Calculated properties

Formula & Space group & Theory & Result \\
\hline
SrN & C2/m & r2SCAN meta-GGA & mean shortest distance from N to any other atom 1.883 angstrom \\
In2Ga2PNAs2 & Pm & r2SCAN meta-GGA & mean shortest distance from N to any other atom 1.966 angstrom; mean shortest distance from P to any other atom 2.307 angstrom \\
In3Al2AsN2P2 & Cm & r2SCAN meta-GGA & mean shortest distance from N to any other atom 1.962 angstrom; mean shortest distance from As to any other atom 2.441 angstrom \\
Pt2P3N & P2_1 & HSE06 hybrid DFT & mean shortest distance from N to any other atom 1.696 angstrom; mean shortest distance from P to any other atom 1.970 angstrom \\